crystal	space group	case	method	remark	result
tetragonal La4Ge2As	I-42d, tetragonal	Ga on the Ge site (Ga_Ge), 1 out of 8	HISS	-	average DOS within approximately ±0.4 eV of the Fermi level 0.592 states/eV per atom
V2SnO6	P-31m	(11-20) surface, 9.7 Å film	DFT (LDA)	doubtful: it includes the strain energy of another functional's geometry	surface energy 0.88 J/m^2